Relaxed structures from a DFT study of O3 adsorbed on graphite(0001)

They can include metastable forms and reference structures, such as a clean host or a free molecule. Learned potentials proposed many of the starting structures, and made any amorphous part.

A slab (C150O3), relaxed in r2SCAN+rVV10 with the first 100 atoms held:
153
Lattice="12.2736 0 0 -6.1368 10.6293 0 0 0 24" pbc="T T F"
C 0 0 5
C 2.455 0 5
C 4.909 0 5
C 7.364 0 5
C 9.819 0 5
C 0 1.417 5
C 2.455 1.417 5
C 4.909 1.417 5
C 7.364 1.417 5
C 9.819 1.417 5
C -1.227 2.126 5
C 1.227 2.126 5
C 3.682 2.126 5
C 6.137 2.126 5
C 8.591 2.126 5
C -1.227 3.543 5
C 1.227 3.543 5
C 3.682 3.543 5
C 6.137 3.543 5
C 8.591 3.543 5
C -2.455 4.252 5
C 0 4.252 5
C 2.455 4.252 5
C 4.909 4.252 5
C 7.364 4.252 5
C -2.455 5.669 5
C 0 5.669 5
C 2.455 5.669 5
C 4.909 5.669 5
C 7.364 5.669 5
C -3.682 6.378 5
C -1.227 6.378 5
C 1.227 6.378 5
C 3.682 6.378 5
C 6.137 6.378 5
C -3.682 7.795 5
C -1.227 7.795 5
C 1.227 7.795 5
C 3.682 7.795 5
C 6.137 7.795 5
C -4.909 8.503 5
C -2.455 8.503 5
C 0 8.503 5
C 2.455 8.503 5
C 4.909 8.503 5
C -4.909 9.921 5
C -2.455 9.921 5
C 0 9.921 5
C 2.455 9.921 5
C 4.909 9.921 5
C 0 0 8.342
C 2.455 0 8.342
C 4.909 0 8.342
C 7.364 0 8.342
C 9.819 0 8.342
C 1.227 0.709 8.342
C 3.682 0.709 8.342
C 6.137 0.709 8.342
C 8.591 0.709 8.342
C 11.046 0.709 8.342
C -1.227 2.126 8.342
C 1.227 2.126 8.342
C 3.682 2.126 8.342
C 6.137 2.126 8.342
C 8.591 2.126 8.342
C 0 2.834 8.342
C 2.455 2.834 8.342
C 4.909 2.834 8.342
C 7.364 2.834 8.342
C 9.819 2.834 8.342
C -2.455 4.252 8.342
C 0 4.252 8.342
C 2.455 4.252 8.342
C 4.909 4.252 8.342
C 7.364 4.252 8.342
C -1.227 4.96 8.342
C 1.227 4.96 8.342
C 3.682 4.96 8.342
C 6.137 4.96 8.342
C 8.591 4.96 8.342
C -3.682 6.378 8.342
C -1.227 6.378 8.342
C 1.227 6.378 8.342
C 3.682 6.378 8.342
C 6.137 6.378 8.342
C -2.455 7.086 8.342
C 0 7.086 8.342
C 2.455 7.086 8.342
C 4.909 7.086 8.342
C 7.364 7.086 8.342
C -4.909 8.503 8.342
C -2.455 8.503 8.342
C 0 8.503 8.342
C 2.455 8.503 8.342
C 4.909 8.503 8.342
C -3.682 9.212 8.342
C -1.227 9.212 8.342
C 1.227 9.212 8.342
C 3.682 9.212 8.342
C 6.137 9.212 8.342
C -0.107 1.318 11.693
C 2.346 1.318 11.702
C 4.801 1.319 11.711
C 7.257 1.319 11.712
C 9.712 1.318 11.705
C 1.12 2.027 11.698
C 3.574 2.027 11.709
C 6.029 2.027 11.713
C 8.484 2.027 11.71
C 10.94 2.027 11.701
C -1.334 3.444 11.708
C 1.12 3.444 11.706
C 3.574 3.444 11.711
C 6.029 3.445 11.713
C 8.484 3.444 11.712
C -0.107 4.153 11.709
C 2.347 4.153 11.71
C 4.802 4.153 11.713
C 7.257 4.153 11.713
C 9.712 4.153 11.711
C -2.562 5.571 11.712
C -0.108 5.57 11.712
C 2.347 5.57 11.712
C 4.802 5.571 11.712
C 7.256 5.571 11.711
C -1.335 6.279 11.712
C 1.12 6.279 11.712
C 3.575 6.279 11.711
C 6.029 6.28 11.71
C 8.484 6.279 11.711
C -3.79 7.697 11.706
C -1.335 7.696 11.712
C 1.12 7.696 11.712
C 3.575 7.697 11.707
C 6.029 7.697 11.704
C -2.563 8.405 11.708
C -0.108 8.405 11.712
C 2.347 8.405 11.71
C 4.802 8.405 11.7
C 7.256 8.406 11.699
C -5.017 9.822 11.691
C -2.563 9.822 11.706
C -0.108 9.822 11.712
C 2.348 9.822 11.709
C 4.802 9.822 11.694
C -3.791 10.53 11.698
C -1.336 10.53 11.71
C 1.12 10.53 11.711
C 3.576 10.53 11.702
C 6.03 10.53 11.689
O 0.648 0.753 14.564
O 5.74 9.463 14.577
O 11.948 0.041 15.001

A slab (C150O3), relaxed in r2SCAN+rVV10 with the first 100 atoms held:
153
Lattice="12.2736 0 0 -6.1368 10.6293 0 0 0 24" pbc="T T F"
C 0 0 5
C 2.455 0 5
C 4.909 0 5
C 7.364 0 5
C 9.819 0 5
C 0 1.417 5
C 2.455 1.417 5
C 4.909 1.417 5
C 7.364 1.417 5
C 9.819 1.417 5
C -1.227 2.126 5
C 1.227 2.126 5
C 3.682 2.126 5
C 6.137 2.126 5
C 8.591 2.126 5
C -1.227 3.543 5
C 1.227 3.543 5
C 3.682 3.543 5
C 6.137 3.543 5
C 8.591 3.543 5
C -2.455 4.252 5
C 0 4.252 5
C 2.455 4.252 5
C 4.909 4.252 5
C 7.364 4.252 5
C -2.455 5.669 5
C 0 5.669 5
C 2.455 5.669 5
C 4.909 5.669 5
C 7.364 5.669 5
C -3.682 6.378 5
C -1.227 6.378 5
C 1.227 6.378 5
C 3.682 6.378 5
C 6.137 6.378 5
C -3.682 7.795 5
C -1.227 7.795 5
C 1.227 7.795 5
C 3.682 7.795 5
C 6.137 7.795 5
C -4.909 8.503 5
C -2.455 8.503 5
C 0 8.503 5
C 2.455 8.503 5
C 4.909 8.503 5
C -4.909 9.921 5
C -2.455 9.921 5
C 0 9.921 5
C 2.455 9.921 5
C 4.909 9.921 5
C 0 0 8.342
C 2.455 0 8.342
C 4.909 0 8.342
C 7.364 0 8.342
C 9.819 0 8.342
C 1.227 0.709 8.342
C 3.682 0.709 8.342
C 6.137 0.709 8.342
C 8.591 0.709 8.342
C 11.046 0.709 8.342
C -1.227 2.126 8.342
C 1.227 2.126 8.342
C 3.682 2.126 8.342
C 6.137 2.126 8.342
C 8.591 2.126 8.342
C 0 2.834 8.342
C 2.455 2.834 8.342
C 4.909 2.834 8.342
C 7.364 2.834 8.342
C 9.819 2.834 8.342
C -2.455 4.252 8.342
C 0 4.252 8.342
C 2.455 4.252 8.342
C 4.909 4.252 8.342
C 7.364 4.252 8.342
C -1.227 4.96 8.342
C 1.227 4.96 8.342
C 3.682 4.96 8.342
C 6.137 4.96 8.342
C 8.591 4.96 8.342
C -3.682 6.378 8.342
C -1.227 6.378 8.342
C 1.227 6.378 8.342
C 3.682 6.378 8.342
C 6.137 6.378 8.342
C -2.455 7.086 8.342
C 0 7.086 8.342
C 2.455 7.086 8.342
C 4.909 7.086 8.342
C 7.364 7.086 8.342
C -4.909 8.503 8.342
C -2.455 8.503 8.342
C 0 8.503 8.342
C 2.455 8.503 8.342
C 4.909 8.503 8.342
C -3.682 9.212 8.342
C -1.227 9.212 8.342
C 1.227 9.212 8.342
C 3.682 9.212 8.342
C 6.137 9.212 8.342
C -0.155 1.373 11.682
C 2.3 1.373 11.698
C 4.755 1.372 11.712
C 7.21 1.373 11.713
C 9.665 1.373 11.7
C 1.072 2.081 11.692
C 3.527 2.081 11.707
C 5.982 2.081 11.714
C 8.438 2.081 11.709
C 10.892 2.081 11.693
C -1.382 3.497 11.703
C 1.073 3.497 11.702
C 3.527 3.498 11.71
C 5.982 3.498 11.714
C 8.437 3.498 11.711
C -0.155 4.205 11.706
C 2.3 4.206 11.709
C 4.754 4.207 11.713
C 7.21 4.207 11.714
C 9.665 4.206 11.71
C -2.609 5.624 11.713
C -0.155 5.623 11.712
C 2.3 5.624 11.713
C 4.755 5.624 11.714
C 7.21 5.624 11.714
C -1.382 6.332 11.713
C 1.072 6.332 11.714
C 3.527 6.333 11.714
C 5.982 6.333 11.713
C 8.437 6.333 11.713
C -1.382 7.75 11.714
C 1.073 7.75 11.715
C -3.837 7.75 11.711
C 3.528 7.75 11.712
C 5.982 7.751 11.709
C -2.61 8.459 11.712
C -0.155 8.459 11.714
C 2.3 8.459 11.713
C 4.755 8.459 11.707
C 7.21 8.459 11.706
C -5.064 9.877 11.697
C -2.61 9.876 11.709
C -0.155 9.876 11.714
C 2.301 9.876 11.711
C 4.755 9.877 11.698
C -3.837 10.585 11.7
C -1.382 10.584 11.712
C 1.073 10.584 11.713
C 3.528 10.585 11.703
C 5.982 10.585 11.687
O 1.003 1.17 14.596
O 11.093 1.182 14.611
O -0.091 0.519 14.729

A slab (C150O3), relaxed in r2SCAN+rVV10 with the first 100 atoms held:
153
Lattice="12.2736 0 0 -6.1368 10.6293 0 0 0 24" pbc="T T F"
C 0 0 5
C 2.455 0 5
C 4.909 0 5
C 7.364 0 5
C 9.819 0 5
C 0 1.417 5
C 2.455 1.417 5
C 4.909 1.417 5
C 7.364 1.417 5
C 9.819 1.417 5
C -1.227 2.126 5
C 1.227 2.126 5
C 3.682 2.126 5
C 6.137 2.126 5
C 8.591 2.126 5
C -1.227 3.543 5
C 1.227 3.543 5
C 3.682 3.543 5
C 6.137 3.543 5
C 8.591 3.543 5
C -2.455 4.252 5
C 0 4.252 5
C 2.455 4.252 5
C 4.909 4.252 5
C 7.364 4.252 5
C -2.455 5.669 5
C 0 5.669 5
C 2.455 5.669 5
C 4.909 5.669 5
C 7.364 5.669 5
C -3.682 6.378 5
C -1.227 6.378 5
C 1.227 6.378 5
C 3.682 6.378 5
C 6.137 6.378 5
C -3.682 7.795 5
C -1.227 7.795 5
C 1.227 7.795 5
C 3.682 7.795 5
C 6.137 7.795 5
C -4.909 8.503 5
C -2.455 8.503 5
C 0 8.503 5
C 2.455 8.503 5
C 4.909 8.503 5
C -4.909 9.921 5
C -2.455 9.921 5
C 0 9.921 5
C 2.455 9.921 5
C 4.909 9.921 5
C 0 0 8.342
C 2.455 0 8.342
C 4.909 0 8.342
C 7.364 0 8.342
C 9.819 0 8.342
C 1.227 0.709 8.342
C 3.682 0.709 8.342
C 6.137 0.709 8.342
C 8.591 0.709 8.342
C 11.046 0.709 8.342
C -1.227 2.126 8.342
C 1.227 2.126 8.342
C 3.682 2.126 8.342
C 6.137 2.126 8.342
C 8.591 2.126 8.342
C 0 2.834 8.342
C 2.455 2.834 8.342
C 4.909 2.834 8.342
C 7.364 2.834 8.342
C 9.819 2.834 8.342
C -2.455 4.252 8.342
C 0 4.252 8.342
C 2.455 4.252 8.342
C 4.909 4.252 8.342
C 7.364 4.252 8.342
C -1.227 4.96 8.342
C 1.227 4.96 8.342
C 3.682 4.96 8.342
C 6.137 4.96 8.342
C 8.591 4.96 8.342
C -3.682 6.378 8.342
C -1.227 6.378 8.342
C 1.227 6.378 8.342
C 3.682 6.378 8.342
C 6.137 6.378 8.342
C -2.455 7.086 8.342
C 0 7.086 8.342
C 2.455 7.086 8.342
C 4.909 7.086 8.342
C 7.364 7.086 8.342
C -4.909 8.503 8.342
C -2.455 8.503 8.342
C 0 8.503 8.342
C 2.455 8.503 8.342
C 4.909 8.503 8.342
C -3.682 9.212 8.342
C -1.227 9.212 8.342
C 1.227 9.212 8.342
C 3.682 9.212 8.342
C 6.137 9.212 8.342
C 0.055 1.339 11.695
C 2.508 1.339 11.688
C 4.963 1.34 11.7
C 7.418 1.339 11.71
C 9.874 1.339 11.708
C -1.172 2.047 11.703
C 1.282 2.047 11.688
C 3.736 2.048 11.692
C 6.191 2.048 11.707
C 8.646 2.047 11.71
C -1.172 3.464 11.705
C 1.282 3.463 11.696
C 3.736 3.465 11.697
C 6.191 3.465 11.707
C 8.646 3.465 11.71
C -2.4 4.173 11.709
C 0.055 4.173 11.703
C 2.509 4.172 11.7
C 4.963 4.173 11.705
C 7.418 4.173 11.71
C -2.4 5.591 11.71
C 0.055 5.59 11.709
C 2.509 5.59 11.707
C 4.964 5.59 11.709
C 7.418 5.591 11.711
C -3.628 6.299 11.711
C -1.173 6.299 11.71
C 1.282 6.299 11.709
C 3.736 6.299 11.709
C 6.191 6.299 11.71
C -3.628 7.717 11.709
C -1.173 7.717 11.711
C 1.282 7.716 11.711
C 3.737 7.716 11.711
C 6.191 7.717 11.71
C -4.855 8.426 11.707
C -2.401 8.425 11.708
C 0.054 8.425 11.711
C 2.509 8.425 11.711
C 4.964 8.425 11.71
C -4.855 9.843 11.7
C -2.401 9.843 11.703
C 0.054 9.843 11.709
C 2.509 9.842 11.711
C 4.965 9.843 11.708
C -6.082 10.552 11.701
C -3.628 10.552 11.694
C -1.174 10.552 11.704
C 1.281 10.551 11.71
C 3.737 10.551 11.709
O 1.539 0.662 14.586
O 2.894 2.375 14.553
O 2.618 1.209 15.007
